Calculated properties

A Zn atom (bonded to 4 O; 3.12 Å from the defect) at interstitial H (charge -1; as a hydroxyl; nearest metals Zn at 2.5 Å, Ga at 2.7 Å, Zn at 2.7 Å, In at 2.8 Å and Zn at 2.8 Å) in amorphous InGaZnO4 (a-InGaZnO4) was studied in HSE06 on r²SCAN geometries (remark: such values missed their lab check; a learned potential made the glass; metals trap two of the electrons, and in HSE06 such forms are almost never as stable as charge +1; includes a lasting rearrangement of the glass), where its ⁶⁷Zn C_Q equals 29.0 MHz.